First-principles data

Crystal	Method	Remark	Valence band offset ΔE_v (positive if lower in Ge) [eV]	Conduction band offset ΔE_c (positive if lower in Ge) [eV]
tetragonal Tb2O2Te(103) on cubic Ge(110)	r²SCAN+rVV10 with HSE06 band edges	4f levels left out	-1.28	-0.187